First-principles data

With r2SCAN+U, we obtain for triclinic FeSnB2O6 in P-1, #2 (at 300 K) a phonon frequency below which 50% of the heat is carried of 90 cm-1 and a phonon frequency below which 90% of the heat is carried of 215 cm-1.

Calculations on hexagonal TiSrSi3O9 in P-6c2, #188 with r2SCAN yield a u_rms,∥c(O, 298 K) of 0.099 Å and an rms vibrational amplitude of oxygen in a direction perpendicular to c at 298 K of 0.087 Å.

Calculations on kesterite-type copper zinc tin sulphide with r2SCAN yield a mean linear expansion coefficient α at 100 K of 4.5 ×10⁻⁶ K⁻¹, a mean linear expansion coefficient α at 200 K of 8.5 ×10⁻⁶ K⁻¹, a mean linear expansion coefficient α at 300 K of 9.8 ×10⁻⁶ K⁻¹, a mean linear expansion coefficient α at 400 K of 10.4 ×10⁻⁶ K⁻¹, a mean linear expansion coefficient α at 500 K of 10.6 ×10⁻⁶ K⁻¹ and a mean linear expansion coefficient α at 700 K of 10.9 ×10⁻⁶ K⁻¹.

Calculations on free carriers (electrons) in tetragonal GaAuSe2 in P42/m, #84 with r2SCAN + spin-orbit coupling yield a Seebeck coefficient at 600 K and a carrier concentration of 1e+18 cm⁻³ of -569 uV/K, a Seebeck coefficient at 600 K and a carrier concentration of 1e+19 cm⁻³ of -374 uV/K, a Seebeck coefficient at 600 K and a carrier concentration of 1e+20 cm⁻³ of -196 uV/K and a Seebeck coefficient at 600 K and a carrier concentration of 1e+21 cm⁻³ of -79 uV/K.

Calculations on electrons in Mo3Se4S2 in P3m1 with HSE06 + spin-orbit coupling yield a maximum power factor divided by relaxation time at 300 K of 5.8 ×10¹⁰ W/(m K² s), a maximum power factor divided by relaxation time at 600 K of 11 ×10¹⁰ W/(m K² s) and a maximum power factor divided by relaxation time at 900 K of 14 ×10¹⁰ W/(m K² s).

With r2SCAN, we obtain for tetragonal InBa2O3F in P4/nmm, #129 an atomic volume of 17.4 Å3/atom.

Calculations on triclinic CaBiO5P in P-1, #2 (at 300 K) with r2SCAN yield an a-axis lattice thermal conductivity of 2.8 W/m-K, a κ_lat (b axis) of 2.4 W/m-K and a κ_lat (c axis) of 2.8 W/m-K.

With r2SCAN + spin-orbit coupling, we obtain for electrons in C7H7MgNO6 in C2/c a Seebeck coefficient at 600 K and a carrier concentration of 1e+18 cm⁻³ of -761 uV/K, a Seebeck coefficient at 600 K and a carrier concentration of 1e+19 cm⁻³ of -562 uV/K, a Seebeck coefficient at 600 K and a carrier concentration of 1e+20 cm⁻³ of -365 uV/K and a Seebeck coefficient at 600 K and a carrier concentration of 1e+21 cm⁻³ of -171 uV/K.

With r2SCAN+U, we obtain for double perovskite WNiCa2O6 an average Ca vibrational frequency ωav of 212 cm-1, an average Ni vibrational frequency ωav of 220 cm-1, an average W vibrational frequency ωav of 195 cm-1 and an average O vibrational frequency ωav of 440 cm-1.

Calculations on hole carriers in tetragonal Pt3PrB in P4mm, #99 with r2SCAN + spin-orbit coupling (remark: The undoped crystal's own electrons and holes change the coefficient by 10 μV/K or more up to 10²¹ per cm³ at 300 K, up to 10²¹ at 600 K and up to 10²¹ at 900 K, and the second set's often at heavier doping and lower temperature too. Those values, of which some even have their sign reversed, hang on the overlap, and on giving electrons and holes the same relaxation time. r2SCAN can close a real gap. In the DFT code and without spin-orbit coupling, HSE06 gives these bands no gap) yield a Seebeck coefficient at 900 K and a carrier concentration of 1e+18 cm⁻³ of -4 uV/K, a Seebeck coefficient at 900 K and a carrier concentration of 1e+19 cm⁻³ of -4 uV/K, a Seebeck coefficient at 900 K and a carrier concentration of 1e+20 cm⁻³ of -4 uV/K and a Seebeck coefficient at 900 K and a carrier concentration of 1e+21 cm⁻³ of 2 uV/K.

With r2SCAN, we obtain for tetragonal Zn2BaSi2 in I4/mmm, #139 a phonon energy at 50% accumulation of the 77 K electrical resistivity of 12 meV.

With r2SCAN, we obtain for orthorhombic HgMg3S4 in Pmn21, #31 a wavenumber ν̃ of the most intense IR line of 338 cm-1, an absolute infrared intensity of the most intense band of 482 km/mol, an IR intensity summed over all modes of 3004 km/mol and a highest LO frequency of the IR-active modes of 413 cm-1.